{"formula": "HfSi2/InGaAs2(001)", "xc": "r2SCAN", "interface energy [J m⁻²]": 0.158}
{"formula": "Sm on Ga2AsSb(001)", "xc": "r2SCAN", "interface energy [J m⁻²]": -3.10}
{"formula": "K/ZnS(110)", "xc": "r2SCAN", "interface energy [J m⁻²]": -1.82}
{"formula": "Pd2Si on InAs(110)", "xc": "r2SCAN", "interface energy [J m⁻²]": 0.724}
{"formula": "Sr on GaP(001)", "xc": "r2SCAN", "interface energy [J m⁻²]": -2.08}
{"formula": "BaSi/SiGe(110)", "xc": "r2SCAN", "interface energy [J m⁻²]": 0.410}
{"formula": "Ho on GaSb(001)", "xc": "r2SCAN", "interface energy [J m⁻²]": -2.39}
{"formula": "Tb/GaAs(100)", "xc": "r2SCAN", "interface energy [J m⁻²]": -3.97}
{"formula": "TiSi2/Ge(110)", "xc": "r2SCAN", "interface energy [J m⁻²]": 1.07}
{"formula": "Ga/Cd2SeTe(001)", "xc": "r2SCAN", "interface energy [J m⁻²]": 0.353}
{"formula": "Bi on Si(111)", "xc": "r2SCAN", "interface energy [J m⁻²]": 0.483}
{"formula": "IrSi/In2AsP(001)", "xc": "r2SCAN", "interface energy [J m⁻²]": 1.15}
{"formula": "VSi2 on Si(110)", "xc": "r2SCAN", "interface energy [J m⁻²]": 1.62}
{"formula": "PdGe/Cd2SeTe(110)", "xc": "r2SCAN", "interface energy [J m⁻²]": 0.616}
{"formula": "α-FeSi2/Si(100)", "xc": "r2SCAN", "interface energy [J m⁻²]": 1.25}
{"formula": "ScGe on SiGe(110)", "xc": "r2SCAN", "interface energy [J m⁻²]": 0.931}
{"formula": "WC/InP(100)", "xc": "r2SCAN", "interface energy [J m⁻²]": 2.18}
{"formula": "Cr/BeTe(001)", "xc": "r2SCAN", "interface energy [J m⁻²]": 2.10}
{"formula": "Ru/ZnSe(110)", "xc": "r2SCAN", "interface energy [J m⁻²]": 1.84}
{"formula": "WSi2 on SiGe(110)", "xc": "r2SCAN", "interface energy [J m⁻²]": 1.81}
{"formula": "Er/SiGe(110)", "xc": "r2SCAN", "interface energy [J m⁻²]": -1.86}
{"formula": "Cd on GaP(110)", "xc": "r2SCAN", "interface energy [J m⁻²]": 0.724}
{"formula": "MoSi2/GaSb(100)", "xc": "r2SCAN", "interface energy [J m⁻²]": 2.00}
{"formula": "HfC/CdS(000-1)", "xc": "r2SCAN", "interface energy [J m⁻²]": -0.374}